r2SCAN meta-GGA gives tetragonal (P42/nmc) ZrO2 co-doped with 6.25 at.% Ga and 6.25 at.% Nb (cation basis) (stress-free, Zr28Ga2Nb2O64 SQS supercell, one configuration) (remark: not checked against measurements; the tetragonal cell is distorted, and is tetragonal only on average; the cell is held, and may deform if free) a ⟨ε∞⟩ of 5.06. HSE06-D3(BJ)//r2SCAN+rVV10 gives the reaction [C2H5O]* + MoCl5 → Cl* + [C2H5O]MoCl4 at a full inhibitor layer of ethanol (bound by EtOH + OH* → C2H5O* + H2O; 3.4 per nm²), less one molecule per cell, on amorphous SiO2 with 4.1 OH per nm² (1.45 nm² cell) (remark: not checked against measurements; one patch of a glass that a learned potential made; the slab has a lower form) an ETS relative to the separated reactants of 0.29 eV, an activation barrier relative to the adsorbed state of 1.40 eV, a ΔE_rxn (separated reactants → adsorbed products) of -0.63 eV and an overall reaction energy, separated reactants to separated products of -0.03 eV. RPBE//r2SCAN+rVV10 predicts that the reaction Al* + TMEDA(g) → Al(TMEDA)* (TMEDA = tetramethylethylenediamine) at a top Al atom (originally bonded to 3 O and 3 F) on F-terminated α-Al2O3(0001) (15.3 F/nm²) (1.37 nm^2 surface supercell) (remark: not checked against measurements; a state may be metastable) has a reaction energy for uptake of the ligand of 0.73 eV. r2SCAN+rVV10 gives the etch step (*Si)2(*SiF)GeF + HF(g) → (*Si)(*SiF)GeF2 + *SiH (HF breaking the Ge-Si back bond; Ge in place of the reacting Si atom) on Si(100)-(2×1), with one F on each dimer atom (1.18 nm² cell) (remark: this method missed its lab check on barriers) an Ea from the adsorbed state of 1.83 eV, a transition state energy with respect to the separated reactants of 1.25 eV and a reverse reaction barrier of 1.26 eV. HSE06 hybrid DFT gives tetragonal (P42/nmc) HfO2 with Eu on 12.5% of the cation sites and compensating vacancies on 3.12% of the O sites (stress-free, one quasi-random Hf28Eu4O62 cell) (remark: not checked against measurements; the tetragonal cell is distorted, and is tetragonal only on average; 4f levels left out) a calculated electronic band gap (counting any defect levels) of 5.92 eV. HSE06 ΔSCF on r2SCAN geometries gives a Ga atom (neighbours O at 1.80, 1.81, 1.86 and 1.93 Å; nearest metal Ga at 2.98 Å) in amorphous oxide with a metal composition of In:Ga:Zn = 1:4:1 (melt-quench model no. 2, without defects) (remark: not checked against measurements; a learned potential made the glass) a core-electron binding energy shift ΔCEBE of Ga 2p from the Ga mean in the defect-free film of 0.02 eV. ωB97M-V/SMD//B3LYP-D4 with 12 explicit outer waters predicts that the aqueous half-reaction [Cu(C2H3O2)(H2O)5]⁺ + e⁻ ⇌ [Cu(C2H3O2)(H2O)] + 4 H2O (ligand, in any protonation state: acetate) (remark: the method's mean absolute error on like measurements is 0.19 V) has a standard reduction potential on the SHE scale of 0.17 V. PBE0-D3(BJ) predicts that gaseous Hf(CH3)2Cp2 has a shortest Hf-C distance from centre to ligand of 2.248 Å, a d_max(Hf-C), central Hf to ligand C of 2.53 Å, an intrinsic atomic orbital charge of the central Hf atom of 1.31 e and a Q_Bader(Hf), central atom of 2.19 e. HSE06 on r2SCAN geometries gives an In atom (bonded to 6 O; 3.96 Å from the defect) at an O vacancy (charge 0; the missing O was bonded to 3 In and 1 Zn; nearest metals In at 1.9 Å, In at 2.0 Å, In at 2.4 Å, Zn at 2.7 Å and Ga at 3.6 Å) in amorphous In-Ga-Zn oxide (In:Ga:Zn = 4:1:1) (remark: such values missed their lab check, which had only other elements; a learned potential made the glass; it may ionize in a larger cell) a nuclear quadrupole interaction constant C_Q(¹¹⁵In) of -214 MHz. detailed balance with unit sticking on optB88-vdW//rev-vdW-DF2 gives CF4_ads on copper (111) (remark: the same calculation in rev-vdW-DF2 missed its lab check on binding energies) a log10 of the thermal desorption rate constant k_des in s⁻¹ at 200 °C of 13.0, a log10 of the thermal desorption rate constant k_des in s⁻¹ at 300 °C of 13.1 and a log10 of the thermal desorption rate constant k_des in s⁻¹ at 400 °C of 13.2. scalar-relativistic r2SCAN gives a neutral F atom interacting with a neutral Rh atom in vacuum (Φ = V/VC, with VC the bare-nucleus Coulomb repulsion, lowest electronic state found) (remark: not checked against measurements) a screening function φ(0.2 Å) of 0.262, a screening function φ(0.25 Å) of 0.203, a screening function φ(0.3 Å) of 0.159, a screening function φ(0.35 Å) of 0.126, a screening function φ(0.4 Å) of 0.103 and a screening function φ(0.45 Å) of 0.0845. ωB97M-V//ωB97X-D3(BJ) gives the gas-phase dissociative ionization e⁻ + TaO(OMe)3 → Ta(OMe)3 + O⁺ + 2 e⁻ (remark: not checked against measurements) a thermodynamic energy threshold E_thr at 0 K of 21.55 eV. PBEsol + Landauer transport predicts that the Σ59 (3 3 10)[1-10] symmetric tilt grain boundary in bcc Mo (remark: the same calculation in r2SCAN missed its lab check) has an area-normalized resistance of 0.890 fΩ m², a mean reflection coefficient for electrons of 53.0 % and a G/A (Landauer) of 0.5952 ×10¹⁵ S/m². rev-vdW-DF2//r2SCAN+rVV10 predicts that the etch step *AlF + *N + HF(g) + H2O(g) → *AlF-F + *N-H + H2O(g) (HF splitting its H-F bond over AlF and N, with H2O as the proton's relay) on AlN(0001), with three F for every four top Al atoms (at a site with one N that starts bonded to Al at 1.91, Al at 1.93, Al at 1.94 and Al at 1.95 Å, 1.00 nm² cell) (remark: not checked against measurements; a higher saddle may lie on the way; a lower path may exist; other bonds change too; the polar slab has an unscreened field; the saddle covers only a later part of the step) has an Ea (from the adsorbed state) of 2.49 eV and a TS energy relative to isolated reactants of -0.89 eV. r2SCAN with semicore states gives an O atom (bonded to 2 In and 1 Ga at 1.81 to 2.23 Å) in amorphous oxide with a metal composition of In:Ga:Zn = 3:1:2 (melt-quench model no. 6, without defects) (remark: such values missed their lab check; a learned potential made the glass) a ¹⁷O NMR quadrupolar coupling parameter C_Q of 5.19 MHz. HSE06 hybrid DFT predicts that Sb substituting for Mg in magnesium oxide (MgO) (Fm-3m) has a nearest-neighbor Sb-O distance (charge state -1) of 2.20 Å and an antimony displacement from the lattice site in the -1 charge state of 0.42 Å. r2SCAN+rVV10 gives C-doped antipolar orthorhombic Pbca HfO2 with 6.25% of the cation sites occupied by C (stress-free, Hf30C2O64 SQS supercell, one configuration) (remark: not checked against measurements) a total energy difference with respect to the polar Pca2_1 polymorph of -9.4 meV per formula unit. ωB97M-V//ωB97X-D3(BJ) gives the gas-phase reaction Si(OCH3)3(CH2CH2CH3) + SiH(OSiH3)3 → SiH(OCH3)2(CH2CH2CH3) + Si(OCH3)(OSiH3)3 (second reactant: a molecular model of a hydride; surface modeled: silica) (remark: not checked against measurements) an enthalpy of activation at 298 K (singlet pathway, from separated reactants) of 74.3 kJ mol⁻¹. r2SCAN meta-GGA gives a Si vacancy near the interface of SiO2 on Si(001) (model 3) (3.3 Å into the Si from interface 2, at a site bonded to 4 Si, Fermi level at the VBM of Si, against Si) (remark: one site in one model; a nearby site is lower; a lower state of another sort isn't counted; includes a wider rearrangement of the stack; the defect moves or rebonds away from this site; not checked against measurements) a defect formation energy in charge state 0 of 3.33 eV. ωB97M-V//ωB97X-D3(BJ) gives the Br-loss channel forming SnCl3⁻ in DEA to gaseous SnCl3Br (remark: not checked against measurements) a thermodynamic energy threshold E_thr at 0 K of -1.14 eV. r2SCAN + Boltzmann transport with a constant mean free path predicts that the Mg-Tl compound Mg2Tl (P-62m) (relaxed using the r2SCAN functional) (remark: not checked against measurements) has a transverse orbital magnetoresistance Δρ/ρ at Bλ = 100 T nm (averaged over three axes) of 2.7 %, a transverse orbital magnetoresistance Δρ/ρ at Bλ = 1000 T nm (averaged over three axes) of 54 %, a longitudinal orbital magnetoresistance Δρ/ρ at Bℓ = 100 T nm, averaged over three axes of 0.86 % and a longitudinal orbital magnetoresistance Δρ/ρ at Bℓ = 1000 T nm, averaged over three axes of 14 %. LAK on r2SCAN geometries predicts that an H atom (of a hydroxyl; nearest O at 0.983 and 1.85 Å; its O has Zn at 1.93 Å (which has 4 O), Zn at 2.06 Å (3 O), In at 2.34 Å (6 O)) at interstitial H (charge -1; as a hydroxyl; nearest metals Zn at 2.2 Å, Zn at 2.4 Å, Zn at 2.4 Å, In at 2.6 Å and Zn at 2.7 Å) in amorphous In-Zn-O with In:Zn = 1:3 (remark: such values missed their lab check, which had only other elements; a learned potential made the glass; it may ionize in a larger cell; metals trap two of the electrons, and in HSE06 such forms are almost never as stable as charge +1; includes a lasting rearrangement of the glass) has a ²H NMR quadrupolar coupling parameter C_Q of 0.234 MHz and a quadrupolar asymmetry of 0.08. r2SCAN meta-GGA predicts that the 24 Zn atoms in amorphous oxide with a metal composition of In:Ga:Zn = 4:2:3 (melt-quench model no. 1, without defects) (remark: not checked against measurements; a learned potential made the glass) has a standard deviation of the initial-state Zn 1s core-level shift across atoms of 0.30 eV, a minimum initial-state ΔBE(Zn 1s) referenced to the average BE of -0.52 eV and a maximum initial-state Zn 1s binding-energy shift relative to the mean over these atoms of 0.86 eV. rev-vdW-DF2 gives MoF6 adsorbed on W(110), with half a layer of O in threefold hollows (2×1) (coverage 0.88 per nm², intact) (remark: at best metastable, as a reacted form is lower in r2SCAN+rVV10) a shortest adsorbate–surface F–W distance of 2.16 Å.